Calculations on a two-dimensional crystal of Ga2InTeSe2 (uniaxial strain of +3% in the sheet plane, transverse to the shortest primitive vector) with WC yield a theoretical electronic band gap of 1.0 eV.